Task: estimate the CCSD(T)//ωB97X-D3(BJ) result for the gas-phase dissociative electron attachment e⁻ + MgMe(OH) → MgMe⁻ + OH (remark: not checked against measurements).
Answer: 0 K thermochemical limit for the reaction 3.90 eV

Task: estimate the PBE0-D3(BJ)//ωB97X-D3(BJ) result for the RuO⁻ + I dissociation channel of electron attachment to an isolated RuOI molecule (remark: not checked against measurements; a ground state's spin is unsure).
Answer: 0 K thermochemical limit for the reaction 1.37 eV

Task: estimate the r2SCAN-D4//ωB97X-D3(BJ) result for the gas-phase dissociative ionization e⁻ + SeBr2 → SeBr + Br⁺ + 2 e⁻ (remark: not checked against measurements).
Answer: 0 K thermochemical limit for the reaction 13.87 eV

Q: What does r2SCAN-D4//ωB97X-D3(BJ) give for the gas-phase dissociative electron attachment e⁻ + MnCl(CO) → MnCl⁻ + CO (remark: not checked against measurements)?
A: The 0 K thermochemical limit for the reaction is -0.15 eV.